Simulation summary

According to r2SCAN+rVV10, Mg-substituted polar orthorhombic HfO2 with Mg on 3.12% of cation sites and 1.56% of the O sites vacant to compensate it ((111) film, in-plane biaxial strain +2%, a single quasi-random Hf31MgO63 configuration) has a cell volume normalized per cation site of 33.88 Å^3, a mean polar shift of the anions from ideal fluorite positions of 0.252 Å and a σ∥ (mean in-plane stress, tensile positive) of 7.0 GPa. At the r2SCAN+rVV10 level, cubic rocksalt (B1) GaN with magnesium and titanium substituting 4.17% and 4.17% of the cations, respectively (stress-free, Ga44Mg2Ti2N48 SQS supercell, one configuration) shows a cell volume normalized per cation site of 18.75 Å^3. At the r2SCAN+rVV10 level, 12.5% Ce-substituted polar orthorhombic ZrO2 (space group Pca21), clustered dopant configuration (zero stress, Zr28Ce4O64 supercell, lowest-energy unconstrained polarization switching path found for 32 formula units) shows a VTS per cation of 34.81 Å^3 and a theoretical energy band gap (at the transition state) of 2.50 eV. At the r2SCAN+rVV10 level, wurtzite ZnO ((0001) film at +2% biaxial strain, lowest unconstrained path found for polarization reversal in 48 formula units) shows a VTS per cation of 23.98 Å^3, a c/a at the transition state of 1.555 and a theoretical energy band gap (at the transition state) of 1.24 eV. According to r2SCAN+rVV10, Lu-substituted polar orthorhombic ZrO2 with Lu on 6.25% of cation sites and 1.56% of the O sites vacant to compensate it ((111) film, in-plane biaxial strain -2%, a single quasi-random Zr30Lu2O63 configuration) has a cell volume normalized per cation site of 33.40 Å^3, a mean polar shift of the anions from ideal fluorite positions of 0.282 Å and a σ∥ (mean in-plane stress, tensile positive) of -7.7 GPa. According to r2SCAN+rVV10, Y/F co-doped HfO2 (antipolar o-phase, Pbca, 3.12% Y on cation sites, 1.56% F on anion sites) (stress-free, Hf31YO63F SQS supercell, one configuration) has a cell volume normalized per cation site of 33.08 Å^3. At the r2SCAN+rVV10 level, Hf-doped wurtzite Al0.67Sc0.33N with Hf on 6.25% of cation sites and charge-compensating vacancies on 2.08% of cation sites (stress-free, single Al28Sc16Hf3N48 special quasirandom structure, lowest-barrier path found without constraints for polarization reversal in 48 formula units) shows a VTS per cation of 22.53 Å^3, a c/a at the transition state of 1.278 and a theoretical energy band gap (at the transition state) of 1.88 eV. At the r2SCAN+rVV10 level, polar orthorhombic (Pca21) ZrO2 with Y on 6.25% of the cation sites and compensating vacancies on 1.56% of the O sites ((001) film at +1% biaxial strain, one quasi-random Zr30Y2O63 cell, uniform polarization reversal through the tetragonal structure) (remark: the tetragonal structure is no minimum here, so the path may pass by others) shows a VTS per cation of 34.76 Å^3 and a theoretical energy band gap (at the transition state) of 4.07 eV. At the r2SCAN+rVV10 level, zincblende Al0.75Sc0.25N with 6.25% Hf and 2.08% charge-compensating vacancies on the cation sublattice (stress-free, Al32Sc12Hf3N48 SQS supercell, one configuration) shows a cell volume normalized per cation site of 23.28 Å^3. At the r2SCAN+rVV10 level, Ce-doped t-HfO2 (P42/nmc, 6.25% Ce on cation sites) (epitaxial constraint: polar phase (001), biaxial strain -2%, orientation of lowest energy for this phase, 1 SQS, Hf30Ce2O64) shows a cell volume normalized per cation site of 33.16 Å^3 and a σ∥ (mean in-plane stress, tensile positive) of -3.2 GPa. According to r2SCAN+rVV10, charge-compensated wurtzite GaN with 2.08% of the cation sites and 2.08% of the N sites vacant (zero stress, Ga47N47 supercell, lowest-energy unconstrained polarization switching path found for 48 formula units) has a VTS per cation of 23.34 Å^3, a c/a at the transition state of 1.647 and a theoretical energy band gap (at the transition state) of 1.08 eV. According to r2SCAN+rVV10, polar orthorhombic (Pca21) Hf0.5Zr0.5O2 with Sc on 12.5% of the cation sites and compensating vacancies on 3.12% of the O sites ((001) film at +2% biaxial strain, one quasi-random Hf14Zr14Sc4O62 cell) has a cell volume normalized per cation site of 34.40 Å^3, a mean polar shift of the anions from ideal fluorite positions of 0.211 Å and a σ∥ (mean in-plane stress, tensile positive) of 7.7 GPa. At the r2SCAN+rVV10 level, Sc-substituted polar orthorhombic Hf0.5Zr0.5O2 with Sc on 6.25% of cation sites and 1.56% of the O sites vacant to compensate it (+2% biaxially strained (111) film, disorder represented by a single Hf15Zr15Sc2O63 SQS, concerted polarization flip along the tetragonal pathway) shows a VTS per cation of 33.96 Å^3 and a theoretical energy band gap (at the transition state) of 4.23 eV. According to r2SCAN+rVV10, monoclinic (P21/c) Hf0.5Zr0.5O2 with La on 12.5% of the cation sites and compensating vacancies on 3.12% of the O sites (clamped to the polar phase's (001) plane at 0% biaxial strain, in its own lowest orientation, one quasi-random Hf14Zr14La4O62 cell) has a cell volume normalized per cation site of 35.75 Å^3 and a σ∥ (mean in-plane stress, tensile positive) of -1.4 GPa. At the r2SCAN+rVV10 level, wurtzite AlN containing 16.7 at.% indium relative to total cations ((0001) film, in-plane biaxial strain -3%, a single quasi-random Al40In8N48 configuration) shows a cell volume normalized per cation site of 21.27 Å^3, a ratio of lattice constants c/a of 1.686, an average internal cell parameter u, in units of c of 0.3720 and a σ∥ (mean in-plane stress, tensile positive) of -14.7 GPa. At the r2SCAN+rVV10 level, B-doped zinc-blende AlN (20.8% of cations replaced) (stress-free, Al38B10N48 SQS supercell, one configuration) shows a cell volume normalized per cation site of 18.79 Å^3. According to r2SCAN+rVV10, Mg/Hf co-doped zinc-blende AlN (16.7% Mg and 16.7% Hf, as fractions of cation sites) (stress-free, Al32Mg8Hf8N48 SQS supercell, one configuration) has a cell volume normalized per cation site of 22.97 Å^3. According to r2SCAN+rVV10, antipolar orthorhombic (Pbca) ZrO2 with Li on 6.25% of the cation sites and compensating vacancies on 4.69% of the O sites (stress-free, one quasi-random Zr30Li2O61 cell) has a cell volume normalized per cation site of 33.69 Å^3. According to r2SCAN+rVV10, wurtzite AlN with Mg on 12.5% of the cation sites and Si on 12.5% of the cation sites (stress-free, one quasi-random Al36Mg6Si6N48 cell, uniform polarization reversal through the layered hexagonal structure) has a VTS per cation of 19.70 Å^3, a c/a at the transition state of 1.292 and a theoretical energy band gap (at the transition state) of 3.53 eV. According to r2SCAN+rVV10, P21/c Hf0.5Zr0.5O2 with 3.12% of the cations replaced by Ba, charge-balanced by O vacancies at 1.56% site concentration (epitaxial constraint: polar phase (111), biaxial strain +2%, orientation of lowest energy for this phase, 1 SQS, Zr16Hf15BaO63) has a cell volume normalized per cation site of 33.87 Å^3 and a σ∥ (mean in-plane stress, tensile positive) of -2.0 GPa. According to r2SCAN+rVV10, GaN with 8.33% cation-site Sc doping in the layered-hexagonal (h-BN-type) phase, layers held planar (pinned to the wurtzite polymorph's (0001) surface mesh, biaxial in-plane strain of 0%, cation disorder from a single Ga44Sc4N48 SQS) has a cell volume normalized per cation site of 22.32 Å^3, a ratio of lattice constants c/a of 1.565 and a σ∥ (mean in-plane stress, tensile positive) of -19.3 GPa. At the r2SCAN+rVV10 level, Pca2_1 ZrO2:(La,Si) with 6.25% La and 3.12% Si on the cation sublattice and 1.56% charge-compensating V_O on the O sublattice (fully relaxed, one Zr29La2SiO63 SQS, uniform shift-across (SA) switching path through Pbcm, O passing through the cation planes) shows a VTS per cation of 33.85 Å^3 and a theoretical energy band gap (at the transition state) of 3.91 eV. According to r2SCAN+rVV10, antipolar orthorhombic (Pbca) ZrO2 with Ba on 3.12% of the cation sites and compensating vacancies on 1.56% of the O sites (clamped to the polar phase's (001) plane at +3% biaxial strain, in its own lowest orientation, one quasi-random Zr31BaO63 cell) has a cell volume normalized per cation site of 34.98 Å^3 and a σ∥ (mean in-plane stress, tensile positive) of 9.0 GPa. At the r2SCAN+rVV10 level, Sr-substituted polar orthorhombic HfO2 with Sr on 3.12% of cation sites and 1.56% of the O sites vacant to compensate it ((001) film, in-plane biaxial strain -3%, a single quasi-random Hf31SrO63 configuration) shows a cell volume normalized per cation site of 32.04 Å^3, a mean polar shift of the anions from ideal fluorite positions of 0.304 Å and a σ∥ (mean in-plane stress, tensile positive) of -15.3 GPa.